First-principles data

Crystal & Case & Theory & Remark & Thermochemical threshold Eth(0 K) [eV] \\
\hline
the gas-phase dissociative ionization e⁻ + Hdmamp → CH3C(CH2)(CH3)OH⁺ (rearranged) + NMe2 + 2 e⁻ & parent molecule: 1-dimethylamino-2-methyl-2-propanol & r²SCAN-D4//ωB97X-D3(BJ) & - & 8.84 \\
gas-phase electron-impact dissociative ionization BH2(CO) + e⁻ → H⁺ + BH(CO) + 2e⁻ & - & CCSD(T)//ωB97X-D3(BJ) & not checked against measurements & 17.49 \\
the gas-phase dissociative electron attachment e⁻ + SiCl4(PMe3) → SiCl4⁻ + PMe3 & - & ωB97M-V//ωB97X-D3(BJ) & not checked against measurements & -0.52 \\
gas-phase dissociative ionization e⁻ + SiMe(NH2)2 → Si(NH2)2 + CH3⁺ + 2 e⁻ & - & ωB97M-V//ωB97X-D3(BJ) & not checked against measurements & 11.26 \\
the gas-phase dissociative electron attachment e⁻ + MoO2(NEt2) → MoO2 + NEt2⁻ & - & PBE0-D3(BJ)//ωB97X-D3(BJ) & not checked against measurements & 3.21 \\
gas-phase electron-impact dissociative ionization HfF4(NH3) + e⁻ → NH3⁺ + HfF4 + 2e⁻ & - & CCSD(T)//ωB97X-D3(BJ) & not checked against measurements & 11.16 \\
reaction CClBr3(g) + e⁻ → CBr3⁺(g) + Cl⁻(g) + e⁻ & - & PBE0-D3(BJ)//ωB97X-D3(BJ) & not checked against measurements & 7.11 \\
dipolar dissociation (DD) channel e⁻ + Fe(PF3)2 → [PF3]⁻ + [Fe(PF3)]⁺ + e⁻ (gas phase) & - & B2GP-PLYP-D3(BJ)//ωB97X-D3(BJ) & not checked against measurements; spin-contaminated & 7.86 \\
electron-attachment-induced cleavage of vapor-phase SeBr4 into neutral SeBr3 and the atomic bromine anion & - & CCSD(T)//ωB97X-D3(BJ) & not checked against measurements & -2.06 \\
RuBr3⁻ formation by electron attachment to gas-phase RuOBr3 with loss of a neutral oxygen atom & - & r²SCAN-D4//ωB97X-D3(BJ) & not checked against measurements & 1.14 \\
gas-phase dissociative ionization e⁻ + GaBr3(py) → GaBr3 + pyridine⁺ + 2 e⁻ & py: pyridine & B2GP-PLYP-D3(BJ)//ωB97X-D3(BJ) & not checked against measurements & 10.63 \\
the gas-phase dissociative electron attachment e⁻ + SnMeF3 → SnMeF2⁻ + F & - & ωB97M-V//ωB97X-D3(BJ) & not checked against measurements & 2.00 \\
gas-phase ion-pair formation e⁻ + VO(OiPr) → V(OiPr)⁺ + O⁻ + e⁻ & - & CCSD(T)//ωB97X-D3(BJ) & not checked against measurements; some of this molecule's thresholds have a large triples correction & 11.56 \\
gas-phase electron-impact dissociative ionization POBr + e⁻ → O⁺ + PBr + 2e⁻ & - & CCSD(T)//ωB97X-D3(BJ) & not checked against measurements & 19.90 \\
gas-phase dissociative ionization e⁻ + acnac → CH3C(O)CHC(CH3)N⁺ (rearranged) + CH3 + 2 e⁻ & parent molecule: the neutral radical of the 4-methylamino-3-penten-2-onato ligand & CCSD(T)//ωB97X-D3(BJ) & not checked against measurements & 8.90 \\
gas-phase dissociative electron attachment e⁻ + MoCp2(NH2) → MoCp(NH2)⁻ + Cp & - & PBE0-D3(BJ)//ωB97X-D3(BJ) & not checked against measurements & 3.13 \\
gas-phase dissociative ionization e⁻ + nPrSH → C2H5⁺ + CH2SH + 2 e⁻ & parent molecule: 1-propanethiol & r²SCAN-D4//ωB97X-D3(BJ) & not checked against measurements & 11.37 \\
gas-phase ion-pair formation e⁻ + Hf(NMe2)(OH) → Hf(OH)⁺ + NMe2⁻ + e⁻ & - & r²SCAN-D4//ωB97X-D3(BJ) & not checked against measurements & 9.61 \\
fragmentation of gaseous AlCl(OSiH3) into AlCl and SiH3O⁻ upon electron capture & - & B2GP-PLYP-D3(BJ)//ωB97X-D3(BJ) & not checked against measurements & 0.60 \\
I-atom loss on electron ionization of gaseous SiH2I (products: SiH2⁺ + I + 2 e⁻) & - & r²SCAN-D4//ωB97X-D3(BJ) & not checked against measurements & 11.52 \\
gas-phase dissociative electron attachment e⁻ + MnMe2 → MnMe + CH3⁻ & - & B2GP-PLYP-D3(BJ)//ωB97X-D3(BJ) & not checked against measurements; a ground state's spin is unsure & 2.74 \\
gas-phase dissociative ionization e⁻ + YCl2(OiPr) → YCl(OiPr)⁺ + Cl + 2 e⁻ & - & PBE0-D3(BJ)//ωB97X-D3(BJ) & not checked against measurements & 11.08 \\
PH⁻ formation by electron attachment to gas-phase P(O)H with loss of a neutral oxygen atom & - & ωB97M-V//ωB97X-D3(BJ) & not checked against measurements & 4.91 \\
the gas-phase ion-pair formation e⁻ + Ta(OH)2 → Ta(OH)⁺ + OH⁻ + e⁻ & - & CCSD(T)//ωB97X-D3(BJ) & not checked against measurements; a ground state's spin is unsure & 10.99 \\
the gas-phase dissociative ionization e⁻ + Si(CH2tBu)(OMe)3 → Si(OMe)3⁺ + CH2tBu + 2 e⁻ & - & r²SCAN-D4//ωB97X-D3(BJ) & not checked against measurements & 9.87 \\
gas-phase dissociative electron attachment e⁻ + HfCp(NMe2) → Hf(NMe2) + Cp⁻ & - & ωB97M-V//ωB97X-D3(BJ) & not checked against measurements; spin-contaminated & 2.40 \\
gas-phase dissociative ionization e⁻ + Re(NMe2) → Re⁺ + NMe2 + 2 e⁻ & - & B2GP-PLYP-D3(BJ)//ωB97X-D3(BJ) & not checked against measurements & 10.17 \\
gas-phase dissociative electron attachment e⁻ + SnH2Et2 → SnHEt2⁻ + H & - & PBE0-D3(BJ)//ωB97X-D3(BJ) & not checked against measurements & 1.52 \\
fragmentation of an isolated Ir(CO)(PH3) molecule into Ir(CO)⁻ and PH3 upon electron attachment & - & ωB97M-V//ωB97X-D3(BJ) & not checked against measurements; unsure, as CCSD(T) disagrees; includes a large, rough spin-orbit shift & 0.88 \\
gas-phase ion-pair formation e⁻ + MeCHO → HCO⁺ + CH3⁻ + e⁻ & parent molecule: acetaldehyde & PBE0-D3(BJ)//ωB97X-D3(BJ) & not checked against measurements & 12.03 \\
TiF2(NH2)⁻ formation by electron attachment to gas-phase TiF3(NH2) with loss of a neutral fluorine atom & - & r²SCAN-D4//ωB97X-D3(BJ) & not checked against measurements; a ground state's spin is unsure & 5.61 \\
the gas-phase dissociative ionization e⁻ + CFCl2Br → CFClBr + Cl⁺ + 2 e⁻ & - & ωB97M-V//ωB97X-D3(BJ) & - & 16.22 \\